Q: What does GGA-PBEsol give for trirutile O6Ta2V (FM)?
A: The lattice parameter a is 4.765 angstrom, the lattice parameter c is 8.981 angstrom, the crystallographic density D_x is 8.287 g/cm^3 and the average nearest-neighbor distance is 1.998 angstrom.
Experimentally, O6Ta2V (trirutile, P42/mnm) has a = 4.758, c = 9.159 Å.

Q: What does GGA-PBEsol give for InCoO3 (space group Pm-3m)?
A: The lattice parameter a is 3.701 angstrom, the crystallographic density D_x is 7.266 g/cm^3 and the average nearest-neighbor distance is 2.004 angstrom.

Task: estimate the GGA-PBEsol result for Al2HfO6Sr (space group R32).
Answer: lattice parameter a 5.252 angstrom, lattice parameter c 12.73 angstrom, crystallographic density D_x 6.818 g/cm^3 and average nearest-neighbor distance 1.953 angstrom

Task: estimate the GGA-PBE result for KLaO6Ti2 (space group Amm2) (at 4 GPa).
Answer: lattice parameter a 7.841 angstrom, unit cell dimension b 5.522 angstrom, lattice parameter c 5.522 angstrom, crystallographic density D_x 5.136 g/cm^3, average nearest-neighbor distance 2.092 angstrom and shortest O–neighbor distance in the first coordination shell 1.907 angstrom